We ran r2SCAN+rVV10 on NbCo2 (space group I4/mmm) and found that its largest atom-resolved magnetic moment is 1.69 Bohr magnetons, its saturation magnetic polarisation J$_s$ is 0.00 T, its magnitude of the spin polarisation of the Fermi-level density of states is 0.00 % and its magnetic energy difference ΔE = E$_{other}$ − E$_{FM}$ (lowest-energy other order) is -8 meV per magnetic atom.
We ran DFT (PBEsol) on Zn$_3$Mn$_3$C (space group Pbcm) and found that its crystallographic density D$_x$ is 7.99 g/cm^3, its E$_{hull}$ (compound itself excluded from the hull) is 90 meV per atom and its total DOS at the Fermi energy is 0.60 per eV per atom.
We ran r2SCAN meta-GGA on Ga$_3$MoZr (space group P$\bar{1}$) and found that its enthalpy of formation is -0.37 eV/atom.
When Ag$_4$HfBa (space group Pmma) is calculated with r2SCAN meta-GGA, the crystallographic density D$_x$ is 8.40 g/cm^3, the E$_{hull}$ (compound itself excluded from the hull) is 30 meV per atom, the cohesive energy per atom is 3.47 eV/atom and the total DOS at the Fermi energy is 0.44 per eV per atom.
When CrO(SO4) (space group C2/c) is calculated with r2SCAN+U (remark: the magnetic order is undecided), the magnetic moment per atom is 0.00 μ_B/atom.
We ran r2SCAN meta-GGA on SnIn$_2$SrN$_4$ (space group R3m) and found that its mean atomic volume is 15.0 Å³/atom.
When B19 NiTi (space group Pmma) is calculated with r2SCAN meta-GGA, the crystallographic density D$_x$ is 6.62 g/cm^3, the E$_{hull}$ (compound itself excluded from the hull) is 25 meV per atom, the cohesive energy per atom is 5.04 eV/atom and the total DOS at the Fermi energy is 0.80 per eV per atom. Experiment gives NiTi (phase not stated) a density of 6.5 g/cm³ (shape-memory alloy).
When MoAl$_2$GaTe$_6$ (space group C2) is calculated with r2SCAN+rVV10, the crystallographic density D$_x$ is 5.32 g/cm^3, the E$_{hull}$ (compound itself excluded from the hull) is 73 meV per atom and the cohesive energy per atom is 3.52 eV/atom.
When RuAl$_2$O$_6$ (space group P321) is calculated with r2SCAN meta-GGA, the magnetic moment per atom is 0.00 μ_B/atom.
When Ta(BF4)F4 (space group C2/m) is calculated with r2SCAN+rVV10, the mean atomic volume is 14.4 Å³/atom.
We ran r2SCAN+U on Fe$_2$Cu$_4$O$_5$ (space group I$\bar{4}$2d) and found that its magnetic moment per atom is 0.00 μ_B/atom.
We ran r2SCAN meta-GGA on Sc$_2$Sr$_2$Te$_5$ (space group Immm) and found that its enthalpy of formation is -1.66 eV/atom.
We ran r2SCAN0 on Li3AlF6 (space group Pna21) and found that its enthalpy of formation is -3.57 eV/atom. In the lab, it shows a formation enthalpy of -3383.6 kJ/mol (298 K).
We ran r2SCAN meta-GGA on Cu3Fe3Se8 (space group R-3m) and found that its enthalpy of formation is -0.24 eV/atom.
When monoclinic CuO (space group C2/c) is calculated with r2SCAN+U, the largest atom-resolved magnetic moment is 0.64 Bohr magnetons, the saturation magnetic polarisation J$_s$ is 0.00 T and the magnetic energy difference ΔE = E$_{other}$ − E$_{FM}$ (lowest-energy other order) is -35 meV per magnetic atom. As measured, it has an ordered moment of 0.6 μB (for Cu, approximate).
We ran r2SCAN meta-GGA on Ta$_2$MgO$_4$ (space group Pnnm) and found that its enthalpy of formation is -2.72 eV/atom.
When Ta$_3$TiN$_6$ (space group P$\bar{6}$m2) is calculated with r2SCAN meta-GGA, the crystallographic density D$_x$ is 8.06 g/cm^3, the E$_{hull}$ (compound itself excluded from the hull) is 189 meV per atom, the cohesive energy per atom is 6.95 eV/atom and the total DOS at the Fermi energy is 0.09 per eV per atom.
When CuNiFeSnO5 (space group Pmn21) is calculated with r2SCAN+U, the magnetic moment per atom is 0.00 μ_B/atom.
When PbSr$_3$Se$_4$ (space group Pm$\bar{3}$m) is calculated with r2SCAN+rVV10, the shear modulus μ is 29 GPa and the Young modulus is 73 GPa.
We ran r2SCAN meta-GGA on NiScSi$_3$ (space group Cmmm) and found that its enthalpy of formation is -0.64 eV/atom.
We ran r2SCAN meta-GGA on MgSiF6 (space group R-3) and found that its enthalpy of formation is -3.61 eV/atom.
We ran r2SCAN+rVV10 on Bi$_2$ZnZr (space group P4/nmm) and found that its crystallographic density D$_x$ is 9.58 g/cm^3, its E$_{hull}$ (compound itself excluded from the hull) is 210 meV per atom, its cohesive energy per atom is 3.29 eV/atom and its total DOS at the Fermi energy is 0.60 per eV per atom.
We ran HSE06 hybrid DFT on ZnMn3S4 (space group Pmn21) and found that its computed energy gap is 3.50 eV.
We ran HSE06 hybrid DFT on LiNbO3-type TiMgO$_3$ (space group R3c) and found that its computed direct gap E$_g$^dir is 5.31 eV. Measurements on TiMgO3 (geikielite, R-3) find a band gap of 3.7 eV.
When ZrPd$_2$BiS$_6$ (space group P$\bar{1}$) is calculated with r2SCAN+rVV10, the enthalpy of formation is -0.71 eV/atom.
We ran r2SCAN meta-GGA on the (210) surface of Fr2Te (space group Fm-3m) and found that its surface energy σ is 0.22 J m⁻².
When the Ga$_3$Mn$_4$Ge(201) surface (space group P4/mmm) is calculated with r2SCAN meta-GGA, the surface energy σ is 0.99 J m⁻².
We ran r2SCAN+U on TiCrO$_4$ (space group Cc) and found that its enthalpy of formation is -2.65 eV/atom.
When TaB$_6$ (space group P6$_3$/mmc) is calculated with r2SCAN meta-GGA, the mean atomic volume is 7.9 Å³/atom.
We ran the learned potential PET-MAD, at its own relaxed structure and not DFT's on ZrSr$_3$Se$_5$ (space group I4/mcm) and found that its V$_0$ (MLIP-relaxed structure) is 29.12 Å³/atom, its ML-potential energy of formation for structures optimised with the same potential is -1.958 eV/atom and its energy relative to competing phases from a machine-learning potential at its own optimized geometries is 165 meV per atom.
When HfY$_3$SrN$_5$ (space group P4/nmm) is calculated with r2SCAN meta-GGA, the crystallographic density D$_x$ is 6.39 g/cm^3, the E$_{hull}$ (compound itself excluded from the hull) is 167 meV per atom and the cohesive energy per atom is 6.10 eV/atom.
We ran r2SCAN+U on Rh$_2$InFe$_3$O$_9$ (space group R$\bar{3}$c) and found that its bulk modulus B is 205 GPa.